[HSE06 hybrid DFT] H interstitial at SiO₂/4H-SiC interfaces on the two polar faces, 3.1 Å into the amorphous SiO2 from interface 2, the C face, (000-1), of 4H-SiC against SiO2, bonded to 1 O at charge +1, bonded to 1 O at charge -1, Fermi level at the VBM of 4H-SiC, against H2 molecules (remark: one site in one model; its rebonding leaves an atom further out short of a bond; the H stays a proton, with its electrons on the stack's own atoms; not checked against measurements): ΔE_f, charge state 0 = -1.20 eV, ΔE_f, charge state -1 = 0.73 eV
[rev-vdW-DF2] SiCl₂I adsorbate on a Sc/Si-terminated ScSi(010) slab (bulk axes c < a < b) (remark: this method missed its lab check): ΔE_f [HCl(g)/SiH₄(g)/HI(g)/H₂(g) reference] = -4.93 eV
[HSE06 hybrid DFT] V_O filled by one H in amorphous In-W-O, In:W = 5:1, mean over 4 sites with 4 In around the site, Fermi level at the conduction band minimum, against ½O2 and ½H2 (remark: a learned potential made the glass; not checked against measurements; single trapped electrons weren't searched, and may be lower in hybrids; some of its traps are shallow in r2SCAN, and may ionise in a larger cell): ΔE_f (charge -1) = 3.73 eV
[HSE06 hybrid DFT] Ge vacancy near the interface of pseudomorphic Ge on Si(001), 8.0 Å past interface 1 into germanium, position bonded to 4 Ge, electron chemical potential at the Ge VBM, atomic chemical potential from Ge (remark: one site in one model; not checked against measurements): ΔE_f, charge state 0 = 1.68 eV, ΔE_f, charge state -1 = 1.76 eV, ΔE_f, charge state -2 = 2.03 eV
[optB88-vdW//rev-vdW-DF2] Cp on Cu(111) (remark: the same calculation in rev-vdW-DF2 missed its lab check): ΔE_form (ref. CH₄(g) and H₂(g)) = 5.20 eV
[HISS] Ge on Si's site near the interface of HfO2/SiO2 on Si(001), 2.5 Å into the amorphous SiO2 from interface 2, the first interface of SiO2 with HfO2, at a site bonded to 4 O, Fermi level at the VBM of Si, against Ge and Si (remark: one site in one model; not checked against measurements): ΔE_f, charge state 0 = 3.97 eV
[rev-vdW-DF2] CH₂CHC adsorbed on the Al/Cu-terminated (001) surface of η2-CuAl, indexed with b < c < a (remark: this method missed its lab check): ΔE_form (ref. CH₄(g) and H₂(g)) = 3.69 eV
[optB88-vdW//rev-vdW-DF2] hydrogen adatom on the (100) surface of iridium (remark: the same calculation in rev-vdW-DF2 missed its lab check): E_form (ref. H₂(g)) = -0.60 eV
[RPBE//rev-vdW-DF2] Rh(acac)2 adsorbed on Rh(100), acac: acetylacetonate (remark: the same calculation in rev-vdW-DF2 missed its lab check): formation energy taking Rh(s), CH₄(g), H₂O(g) and H₂(g) as the reference states = 13.60 eV
[r2SCAN meta-GGA] In on Al's site near the interface of amorphous Al2O3 on amorphous InGaZn4O7, 0.9 Å into the amorphous Al2O3 from interface 2, at a site bonded to 5 O, Fermi level at the VBM of amorphous InGaZn4O7, against tetragonal In and fcc Al (remark: one site in one model; not checked against measurements): ΔE_f, charge state 0 = 4.25 eV
[rev-vdW-DF2] HfCpCl adsorbed on Hf/N-terminated HfN(100) (remark: this method missed its lab check): formation energy taking Hf(s), CH₄(g), HCl(g) and H₂(g) as the reference states = 1.95 eV
[HISS] H_i near the a-Al₂O₃/a-SiO₂ interface, amorphous SiO₂ layer, 0.7 Å away from interface 1, bonded to 1 oxygen when the charge is +1 and to 2 aluminum when it is -1, Fermi level at the top of the valence band of amorphous Al₂O₃, with respect to H₂ molecules (remark: one site in one model; its depth differs with its charge; not checked against measurements): ΔE_f, charge state -1 = 5.10 eV
[r2SCAN+rVV10//rev-vdW-DF2] CH₂CH₂I adsorbate on Ru(0001) predosed with 2.9 tmm per square nanometre, 1.02 nm² cell, tmm: trimethylenemethane (remark: the same calculation in rev-vdW-DF2 missed its lab check on clean surfaces; an adsorbed state may be short-lived): E_form (ref. CH₄(g), HI(g), H₂(g)) = 1.88 eV
[r2SCAN meta-GGA] interstitial H near the interface of Al2O3 on In0.5Ga0.5As(110), 0.3 Å into the amorphous Al2O3 from interface 2, the lower (110) face of In0.5Ga0.5As against Al2O3, bonded to 1 As at charge +1, bonded to 1 As at charge -1, Fermi level at the VBM of In0.5Ga0.5As, against H2 molecules (remark: one site in one model; not checked against measurements): ΔE_f, charge state +1 = -0.20 eV, ΔE_f, charge state 0 = 0.19 eV
[RPBE//rev-vdW-DF2] SiH3SiH2 adsorbed on Si-terminated Mo3Si(110) precovered with 3.7 N(CH3)2 per nm², 1.35 nm² cell (remark: the same calculation in rev-vdW-DF2 missed its lab check on clean surfaces; the layer rearranges into a higher form than its reference, and a lower one may exist; an adsorbate has partly split; the search may have missed a lower arrangement of the layer): ΔE_form (ref. SiH₄(g) and H₂(g)) = -0.58 eV, ΔE_ads relative to the clean surface (positive = weaker adsorption) = 0.50 eV
[RPBE//rev-vdW-DF2] adsorbed CH₂CHCH on RhAl(110) (mixed Al/Rh termination, AlCl precoverage 5.9 nm⁻²), A = 1.01 nm² (remark: the same calculation in rev-vdW-DF2 missed its lab check on clean surfaces; an adsorbed state may be short-lived): ΔE_form (ref. CH₄(g) and H₂(g)) = 5.70 eV, ΔE_ads relative to the clean surface (positive = weaker adsorption) = 1.40 eV
[r2SCAN meta-GGA] near-interface O interstitial at HfO₂ on GaN(0001), 1.0 Å into the amorphous HfO2 from interface 1, the Ga face, (0001), of GaN against HfO2, bonded to 2 Ga + 1 N at charge +2, bonded to 1 Ga + 2 Hf at charge -2, Fermi level at the VBM of GaN, against O2 molecules (remark: one site in one model; includes a wider rearrangement of the stack; the defect moves or rebonds away from this site; not converged with the cell's size; not checked against measurements): ΔE_f, charge state -2 = 1.29 eV
[HSE06 (relaxed in HSE06)] V_O filled by one H in amorphous In-Ta-O, In:Ta = 5:1, averaged over sites, Fermi level at E_C, chemical potentials from ½O₂ and ½H₂ (remark: a learned potential made the glass; not checked against measurements; single trapped electrons weren't searched, and may be lower in hybrids): ΔE_f (charge +1) = 3.28 eV
[HSE06 hybrid DFT] an O vacancy near the interface of SiO2 on GaN(1-100), 1.5 Å into the amorphous SiO2 from interface 1, at a site bonded to 2 Si, Fermi level at the VBM of GaN, against O2 molecules (remark: one site in one model; the defect moves or rebonds away from this site; not checked against measurements): ΔE_f, charge state +2 = -0.19 eV
[HISS] interstitial H near the interface of amorphous Al2O3 on ZnO(11-20), 0.8 Å into the ZnO from interface 1, bonded to 1 O at charge +1, bonded to 2 Zn at charge -1, Fermi level at the VBM of ZnO, against H2 molecules (remark: one site in one model; not checked against measurements): ΔE_f, charge state 0 = 2.97 eV, ΔE_f, charge state -1 = 4.76 eV
[optB88-vdW//rev-vdW-DF2] SiH₃SiH₂SiH₂ on Si-terminated tetragonal WSi₂(112) with 6.4 preadsorbed Br atoms per nm², A = 1.24 nm² (remark: the same calculation in rev-vdW-DF2 missed its lab check on clean surfaces; the surface itself rearranges; the layer rearranges into a lower form than its reference): ΔE_form (ref. SiH₄(g) and H₂(g)) = 0.35 eV, ΔE_ads relative to the clean surface (positive = weaker adsorption) = 1.44 eV
[r2SCAN meta-GGA] an N vacancy near the interface of SiO2 on Si3N4 (model 2), 6.3 Å into the amorphous Si3N4 from interface 2, at a site bonded to 3 Si, Fermi level at the VBM of amorphous Si3N4, against N2 molecules (remark: one site in one model; its rebonding leaves an atom further out short of a bond; not checked against measurements): ΔE_f, charge state +3 = 1.42 eV
[HSE06 hybrid DFT] Sn_Ga near the interface of an a-SiO₂ layer on a-InGaZnO₄ (model #2), 2.5 Å into the amorphous InGaZnO4 from interface 1, at a site bonded to 4 O, Fermi level at the VBM of amorphous InGaZnO4, against grey Sn and α-Ga (remark: one site in one model; includes a wider rearrangement of the stack; a hybrid's energy for a metal is a doubtful reference; not checked against measurements): ΔE_f, charge state +1 = -1.31 eV
[rev-vdW-DF2] CHCC on Al/Ir-terminated IrAl(110) with 15.6 preadsorbed Al atoms/nm², A = 1.02 nm² (remark: this method missed its lab check on clean surfaces; the surface itself rearranges): ΔE_form (ref. CH₄(g) and H₂(g)) = 4.94 eV, ΔE_ads relative to the clean surface (positive = weaker adsorption) = -0.26 eV